transition-state theory on r2SCAN+rVV10 run on bare Ru(0001), reaction [C5H14NSi]* + Hf(NMe2)4 → NMe2* + [C5H14NSi]Hf(NMe2)3* (Hf(NMe2)4 = tetrakis(dimethylamido)hafnium) at a full inhibitor layer of (dimethylamino)trimethylsilane (bound by SiMe3(NMe2) → SiC5H14N* + ½ H2; 1.9 per nm²), 1.57 nm² cell, gas at 10 Pa (remark: not checked against measurements; from a constrained structure, not a true saddle; with estimated vibrations) finished: log10 of the attempt frequency for reaction from the adsorbed state in s⁻¹ at 250 °C = 8.6, log k (base 10, k in s⁻¹) for the surface reaction from the adsorbed state at 250 °C = -9.2
HSE06-D3(BJ)//r2SCAN+rVV10 run on fluorinated (010)-oriented beta-phase Ga2O3, fluorine areal density 11.6×10¹⁴ cm⁻², reaction Ga(OiPr)* + 2 F* → Ga vacancy + GaF2(OiPr)(g) at a top Ga atom (originally bonded to 3 F and 2 O), 1.37 nm² cell (remark: not checked against measurements; the surface is metastable, as it has a lower form) finished: desorption energy of the volatile etch product = 5.00 eV
RPBE on rescaled PBEsol geometries run on cubic W [Im-3m, cubic], [1-10] step on the (110) surface, unreconstructed, one layer high, from the vicinal (3 3 -2) surface with terraces 4.7 Å wide (remark: the same calculation in r2SCAN+rVV10 missed its lab check) finished: E_step per period along the step = 906 meV, E_step per unit length = 200.4 meV/Å
r2SCAN+rVV10//rev-vdW-DF2 run on reaction CH3NH2* → CH3* + NH2* on Ru/Si-terminated CsCl-type RuSi(110) (remark: the same calculation in rev-vdW-DF2 missed its lab check) finished: activation barrier relative to the adsorbed reactant = 2.56 eV, transition-state level on the energy profile, with the gas-phase reactant as zero = 1.28 eV
PBEsol on HSE06 geometries run on 3C-SiC [F-43m, cubic], B(C) center, 3C polytype, charge +1, spin 1, about C3v symmetry, nucleus: C with 4 Si at 1.88 to 1.90 Å, 3.09 Å from the atom with the most spin, mean of 6 alike (remark: the ground state is unsure) finished: isotropic ¹³C hyperfine coupling constant = 4.07 MHz, anisotropic ¹³C HFC A_aniso (A∥ = A_iso + 2A_aniso) = 3.26 MHz, N↑ − N↓ in the atom's Voronoi cell = 0.072 electrons
transition-state theory on optB88-vdW//r2SCAN+rVV10 (no better than guessing on published processes) run on bare Ru(0001) versus methylated amorphous SiO2 (a model of SiOCH), with 2.8 Si-CH3 and 1.4 OH per nm², initial uptake of tricarbonyl(1,3-cyclohexadiene)ruthenium after the inhibitor 3-hexyne (100 Pa; a full layer wherever it stays), precursor at 10 Pa (remark: r2SCAN+rVV10 missed its lab check on sticking probabilities; first steps on ideal surfaces, not a film's selectivity; one patch of a glass that a learned potential made; the limits are for a further step that takes 1 s or no time; the slab may have a lower form; this approach missed its lab check on selectivity; uptake on Ru(0001) is rough) finished: minimum log10 ratio of the uptake rate on Ru(0001) to that on SiOCH at 150 °C = -9.3, minimum log10 ratio of the uptake rate on Ru(0001) to that on SiOCH at 250 °C = -7.8, minimum log10 ratio of the uptake rate on Ru(0001) to that on SiOCH at 350 °C = -7.8, upper limit of the common logarithm of the uptake rate on Ru(0001) divided by that on SiOCH, 150 °C = -7.7, upper limit of the common logarithm of the uptake rate on Ru(0001) divided by that on SiOCH, 250 °C = -5.9, upper limit of the common logarithm of the uptake rate on Ru(0001) divided by that on SiOCH, 350 °C = -5.3
r2SCAN + T-matrix and Boltzmann transport run on bixbyite In2O3 [Ia-3, cubic], C(In) center, C2-symmetric In site, charge +1, C relaxed off the site, like an interstitial beside a vacancy, no free-carrier scattering (remark: this method missed its lab check on dopants that give free carriers; the defect's scattering is probably a little low; rough, as an atom is too loosely held to be harmonic) finished: critical defect density nc for a 10% loss of lattice thermal conductivity (LTC) at 300 K = 1.6e+19 cm⁻³, critical defect density nc for a 50% loss of lattice thermal conductivity (LTC) at 300 K = 2.8e+20 cm⁻³
r2SCAN+rVV10 run on Ca,O-codoped wurtzite Al0.67Sc0.33N with 8.33% of the cation sites occupied by Ca and 8.33% of the anion sites by O, stress-free, one quasi-random Al28Sc16Ca4N44O4 cell finished: mean Born effective charge of nitrogen at right angles to the c axis = -2.78 e, average Born effective charge of N along the c axis = -2.88 e, mean Born effective charge of oxygen at right angles to the c axis = -2.27 e, average Born effective charge of O along the c axis = -2.55 e